Computed values

We ran r²SCAN on the (110) surface of tetragonal Hf3Cu (P4/mmm, tetragonal) (film 4.4 angstroms in thickness) and found that its DOS within ~0.2 eV of EF is 0.862 states/eV per atom.

We ran r²SCAN on orthorhombic IrGaGe2 (Cmcm, orthorhombic) and found that its DOS within ~0.2 eV of EF is 0.190 states/eV per atom.

We ran r2SCAN+D3(BJ)-ATM on the (010) surface of orthorhombic molybdenum hemicarbide (Mo2C) (Pnnm, orthorhombic) (film 10.4 angstroms in thickness) and found that its DOS within ~0.2 eV of EF is 0.608 states/eV per atom.

We ran GGA-PBEsol on the (010) surface of TiNiSi-type MnCoGe (film 3.7 angstroms in thickness) and found that its DOS within ~0.2 eV of EF is 0.822 states/eV per atom, its spin polarization near EF is -15.23 % and its maximum local spin moment is 3.247 Bohr magnetons.